{"formula": "an extra Rh atom in amorphous Zr2Al2O7", "case": "charge -1, Fermi level at mid-gap, mean over cells' lowest sites", "xc": "DFT (r2SCAN)", "remark": "not checked against measurements; a learned potential made the glass", "solution energy relative to bulk Rh [eV]": 3.59, "solution energy with a gas-phase Rh atom as reference [eV]": -1.81}
{"formula": "the aqueous equilibrium [Zr(OH)2(H2O)6]²⁺ + C6H5NO2 ⇌ [Zr(C6H4NO2)(OH)(H2O)5]²⁺ + 2 H2O", "case": "ligand, in any protonation state: picolinate", "xc": "LC-ωPBE-D3(BJ)/SMD//B3LYP-D4 with no outer waters", "remark": "not checked against measurements, and ωB97M-V/SMD's mean absolute error on binding constants is 9.3 log units", "logarithmic equilibrium constant log K at 25 °C": 6.6}
{"formula": "fluorine-terminated m-HfO2(-111) with a F surface density of 18.3 nm⁻²", "case": "reaction Hf* + F* + H2O(g) → Hf(OH)* + HF(g) at a top Hf atom (originally bonded to 6 F; already out on the surface, 6.3 Å from its lattice site), in a rebuilt form of the surface, 1.31 nm² cell", "xc": "rev-vdW-DF2//r²SCAN+rVV10", "remark": "not checked against measurements; the surface has many rebuilt forms, and lower ones may exist; the surface is metastable, as it has a lower form", "energy change on ligand uptake [eV]": 0.50}
{"formula": "interstitial oxygen in amorphous indium gallium zinc oxide (In:Ga:Zn = 1:3:2)", "case": "at a site where it rests at charge 0 as a peroxide ion, with O bonded to Ga at 1.88 Å, Zn at 2.05 Å, and O bonded to Zn at 2.13 Å, In at 2.21 Å, Fermi level at the conduction band minimum, against ½O2", "xc": "HSE06 (relaxed in HSE06)", "remark": "a learned potential made the glass; not checked against measurements, and a related check on crystals missed; one site in one model; includes a lasting rearrangement of the glass", "E_form, charge state 0 [eV]": 0.84, "E_form, charge state -2 [eV]": -1.36}
{"formula": "O/Cl-Ge(111) (one Cl atop every surface Ge, 7.2 O per nm²)", "case": "1.25 nm² cell", "xc": "r²SCAN+rVV10", "remark": "a rebuilt layer, which a real surface needn't reach", "average Bader charge, before surface modification, on surface Ge atoms that receive 1 added O [e]": -0.01, "mean net atomic charge (Bader) after modification, surface Ge with 1 added O neighbours [e]": 0.66, "mean Ge–Ge back-bond length before modification, for back bonds that stay intact, surface Ge bonded to 1 of the added O [angstrom]": 2.450, "average backbond length to Ge after the modification for surface Ge bound to 1 of the added O (intact backbonds only) [angstrom]": 2.429}
{"formula": "4H-silicon carbide", "case": "N–Si complex (N_C–Si_C), 4H polytype, charge -1, on the C site with 4 Si at 1.89 Å and the C site with 4 Si at 1.88 to 1.90 Å, atom: N with 4 Si at 1.78 to 2.14 Å, part of the defect", "xc": "PBEsol ΔSCF on r²SCAN geometries", "remark": "such values missed their lab check", "N 1s core-level shift with respect to N_C in the +1 charge state [eV]": -2.18}
{"formula": "clean (101)-oriented anatase-type TiO2 surface", "case": "surface Ti atom (bonded to 5 O, and to I of the adsorbate; 0.8 Å below the adsorbate-free surface's top heavy atom) beside reacted SiH2I2 (split into H2ISi (on O and Ti) and I (on Ti)), coverage 0.86 per nm²", "xc": "HSE06 ΔSCF on r²SCAN+rVV10 geometries", "remark": "its lab check passed, but had no case like this; its calibration, in a metal, may not carry over; other products may be lower; less sure, as electrons probably drifted into a level that the hole pulls down; less sure for a transition metal in a compound", "EB(Ti 2p3/2) (adsorbate-free surface E_vac = 0, calibrated to one experimental line) [eV]": 463.40}
{"formula": "a-InZnO (In:Zn = 2:1)", "case": "O atom (bonded to 3 In; 3.61 Å from the defect) at interstitial H (charge +1; as a hydroxyl; nearest metals Zn at 2.3 Å, In at 2.6 Å, In at 2.7 Å, In at 2.8 Å and In at 3.0 Å)", "xc": "DFT (r2SCAN)", "remark": "such values missed their lab check; a learned potential made the glass", "NQCC C_Q for ¹⁷O [MHz]": 4.68, "asymmetry parameter η of the electric field gradient tensor": 0.63}